DFT results

amorphous In-Ga-Zn oxide (In:Ga:Zn = 1:1:4), Zn atom (neighbours O at 1.84, 1.91 and 1.92 Å; nearest metal Zn at 2.98 Å; 2.73 Å from the defect) at interstitial H (charge +1; as a hydroxyl; nearest metals Zn at 2.4 Å, In at 2.5 Å, Zn at 2.5 Å, In at 2.6 Å and Zn at 2.7 Å)
functional: LAK on r²SCAN geometries
remark: such values missed their lab check; a learned potential made the glass; includes a lasting rearrangement of the glass
quadrupole coupling C_Q of ⁶⁷Zn: 50.6 MHz
field-gradient asymmetry η: 0.61

clean GaAs(110), N atom (in H3N2; bonded to 2 H and N, and to Ga of the surface) of the adsorbed product of the step N2H4 → NHNH2* + H* (N2H4 dissociates at a bond to H), adsorption density 0.74 nm⁻²
functional: PBEsol ΔSCF on r²SCAN+rVV10 geometries
remark: not checked against measurements; the product may have lower forms
core-level N 1s binding-energy shift (relative to N bonded to 2 H and N in gaseous N2H4): -0.73 eV

bare rutile SnO2(110), ordered monolayer of the phosphonic acid C6H6F9O3P (R-PO(OH)2 → RPO3H* + H*, R = 1H,1H,2H,2H-perfluorohexyl, H* on a surface anion)
functional: optB88-vdW on rev-vdW-DF2 geometries
remark: not checked against measurements; sensitive to the slab's thickness; a small difference, which magnifies errors; at one density or more, a proton has passed between the heads, so the equation gives their average form; at one density or more, protons moved, so the layer isn't quite the equation's product
reaction energy per added molecule (on going from 2.33 to 3.11 per nm², negative if favourable): -2.5 eV

In-Ga-Zn oxide (amorphous, 1:1:2 metal atomic ratio), O atom (bonded to 2 Ga and 1 Zn; 3.51 Å from the defect) at an O vacancy (charge +2; the missing O was bonded to 1 Ga and 2 Zn; nearest metals Zn at 2.4 Å, Zn at 2.5 Å, Ga at 3.0 Å, Zn at 3.1 Å and Ga at 3.3 Å)
functional: LAK on r²SCAN geometries
remark: such values missed their lab check; a learned potential made the glass
quadrupole coupling C_Q of ¹⁷O: 4.10 MHz

In-Ga-Zn oxide (amorphous, 4:1:1 metal atomic ratio), O atom (bonded to 2 In and 1 Ga; 3.45 Å from the defect) at interstitial H (charge -1; as H on metal; nearest metals Ga at 1.6 Å, In at 2.8 Å, In at 3.1 Å, In at 3.3 Å and Ga at 3.3 Å)
functional: r2SCAN
remark: not checked against measurements; a learned potential made the glass; usually not the lowest form at this charge; without the cell's charged background, about 0.2 eV higher per unit of positive charge; with the core hole its sign may differ
initial-state O 1s binding-energy shift (relative to its element's mean in the defect-free film): 0.29 eV
initial-state O 1s binding-energy shift (relative to the same atom without the defect): -0.03 eV

HCOOH* → HCOO* + H* on Mo(321) precovered with 7.2 Cl/nm², supercell area of 1.11 nm²
functional: harmonic transition-state theory on RPBE//rev-vdW-DF2
remark: any barrier to entering the layer is left out
log10 of the reaction probability per collision from the gas (300 °C, if the layer doesn't block it): -8.2

C2H4 adsorbed on the clean p(2×2) Si0.5Ge0.5(100) surface with buckled dimers, non-dissociative adsorption, θ = 0.82 nm⁻²
functional: rev-vdW-DF2//r²SCAN+rVV10
remark: the same calculation in r2SCAN+rVV10 missed its lab check; one random arrangement of the alloy
adsorption energy (negative if bound): -1.43 eV

hydroxylated α-cristobalite SiO2(101) (single silanols, 4.9 OH/nm²), reaction La-O-H* + TiCl4 → La-O-TiCl3* + HCl (next cycle's ligand exchange; following O-H* + LaCp3 → O-La(C5H5)2* + CpH and then O-La(C5H5)2* + H2O → O-La(C5H5)(OH)* + CpH and then O-La(C5H5)(OH)* + H2O → O-La(OH)2* + CpH; the grafted La is bonded to two O and two OH of the surface), cell area 1.63 nm²
functional: r²SCAN+rVV10
remark: not checked against measurements; the starting surface has a lower form
adsorption energy before reaction (negative if bound): -1.92 eV
reaction energy (from the separated reactants to the separated products): -1.02 eV
reaction energy (from the separated reactants to the separated products, at the best site found): -1.14 eV
reaction energy (from the separated reactants to the adsorbed products, before desorption): -1.36 eV
desorption energy of the gaseous product: 0.33 eV

NbSi2 (P6222), P trapped at a vacancy of Nb, P next to 4 Nb and 9 Si, host Si displaced off the lattice sites
functional: r2SCAN
Bader charge of P: -0.92 e
Bader volume of P: 17.0 Å³

W/Mo(2 ML)/Ru(0001) (single adatom, pseudomorphic film)
functional: RPBE
remark: the same calculation in r2SCAN+rVV10 missed its lab check on metal adatoms; the adatom is partly embedded, or the surface buckles under it; the added element's arrangement is assumed
adsorption energy from the free atom (negative if bound): -5.789 eV

bare RuAl(110), ordered monolayer of the amine C12H27N (R-NH2 → RNH2*, R = dodecyl), 5.32 molecules per nm², 2 per cell
functional: rev-vdW-DF2
remark: this kind of calculation missed its lab check; r2SCAN+rVV10's magnetism here may be an artefact
monolayer thickness (from the uncoated surface's top atom to the molecules', not counting H): 16.2 Å

amorphous oxide of In and Ga in the atomic ratio 1:5, In atom (bonded to 5 O and 1 H; to 6 O without the defect; 2.16 Å from the defect) at an O vacancy holding one H (charge +1; as H on metal; the missing O was bonded to 1 In and 2 Ga; nearest metals Ga at 1.9 Å, Ga at 2.1 Å, In at 2.2 Å, Ga at 3.6 Å and Ga at 3.6 Å)
functional: r2SCAN
remark: not checked against measurements; a learned potential made the glass; without the cell's charged background, about 0.2 eV higher per unit of positive charge; with the core hole its sign may differ
initial-state In 1s binding-energy shift (relative to its element's mean in the defect-free film): 0.55 eV
initial-state In 1s binding-energy shift (relative to the same atom without the defect): 0.65 eV

4H-silicon carbide, N–N complex (N(i)–N(C)), lowest-energy configuration for each charge state
functional: r2SCAN
remark: not checked against measurements
relaxation volume (charge 0): 9.2 Å³
slope of the formation energy with tensile biaxial strain in the (001) plane (charge 0): -277 meV/%
slope of the formation energy with tensile strain under uniaxial stress along [100] (charge 0, minimum over orientations): -179 meV/%
slope of the formation energy with tensile strain under uniaxial stress along [100] (charge 0, maximum over orientations): 24 meV/%

monoclinic hafnium oxide (P21/c, no. 14), N–Ca complex (N(O)–Ca(Hf)), lowest-energy configuration for each charge state
functional: r2SCAN
remark: not checked against measurements
relaxation volume (charge +2, Fermi level at the valence band top): 10.0 Å³
relaxation volume (charge +2, Fermi level at the conduction band bottom): 11.7 Å³

bare (0001)-oriented β-Si3N4 surface, band of the N-C stretch of CH3 bonded to N (mixed with the C-C stretch of CH3 bonded to C; the lower in wavenumber of 2 such; one mode per cell) at the reacting site after the step Hf(NEtMe)4 → Hf(NEtMe)3* + NEtMe*, 1.5 nm² surface cell
functional: rev-vdW-DF2
remark: not checked against measurements; the product may have lower forms
infrared intensity (per cell, field normal to the surface): 0.1 km/mol

In-Ga-Zn oxide (amorphous, 1:4:1 metal atomic ratio), H atom (of a hydroxyl; nearest O at 0.969 and 2.32 Å; its O has Ga at 2.08 Å (which has 6 O), In at 2.11 Å (5 O), In at 2.46 Å (5 O)) at interstitial H (charge -1; as a hydroxyl; nearest metals In at 2.4 Å, Ga at 2.5 Å, Ga at 2.7 Å, In at 2.8 Å and In at 2.8 Å)
functional: r2SCAN
remark: such values missed their lab check, which had only other elements; a learned potential made the glass; metals trap two of the electrons, and in HSE06 such forms are almost never as stable as charge +1; includes a lasting rearrangement of the glass
quadrupole coupling C_Q of ²H: 0.287 MHz
field-gradient asymmetry η: 0.05